Calculated properties

Cr2C (dichromium carbide) (I4/mcm, No. 140) by PBEsol+DMFT -> largest paramagnetic-state d-shell local moment at long times 0.205 Bohr magnetons, maximum equal-time d-shell moment 1.890 Bohr magnetons, m*/m_band 1.247
NiOsAl4B4 (nickel osmium aluminum boride) (P4/m, No. 83) by PBEsol+DMFT -> largest paramagnetic-state d-shell local moment at long times 0.036 Bohr magnetons, maximum equal-time d-shell moment 1.012 Bohr magnetons, m*/m_band 1.038
CrCoP (chromium cobalt phosphide) (Pnma, No. 62), (010) surface, thickness t = 7.0 Å by PBEsol+DMFT -> largest paramagnetic-state d-shell local moment at long times 3.549 Bohr magnetons, maximum equal-time d-shell moment 3.774 Bohr magnetons
MnPdAl2 intermetallic (P4/mmm, No. 123), neutral Al_{Mn} defect, 32-atom host supercell by PBEsol+DMFT -> largest paramagnetic-state d-shell local moment at long times 2.449 Bohr magnetons, maximum equal-time d-shell moment 2.904 Bohr magnetons
Ni5SnSe2 (nickel tin selenide) (I4/mmm, No. 139), two-dimensional structure, layer number N = 1 by PBEsol+DMFT -> largest paramagnetic-state d-shell local moment at long times 0.108 Bohr magnetons, maximum equal-time d-shell moment 1.021 Bohr magnetons, m*/m_band 1.431
Mn2Fe2CoPd2Ni (Fmmm) by PBEsol+DMFT -> largest paramagnetic-state d-shell local moment at long times 3.552 Bohr magnetons, maximum equal-time d-shell moment 3.711 Bohr magnetons
Co2Sr3O4Cl2 (I4/mmm, No. 139) by PBEsol+DMFT -> largest paramagnetic-state d-shell local moment at long times 2.837 Bohr magnetons, maximum equal-time d-shell moment 2.878 Bohr magnetons
Ti3Nb intermetallic (Amm2, No. 38), (010) surface, thickness t = 6.3 Å by PBEsol+DMFT -> largest paramagnetic-state d-shell local moment at long times 0.406 Bohr magnetons, maximum equal-time d-shell moment 1.883 Bohr magnetons, m*/m_band 1.286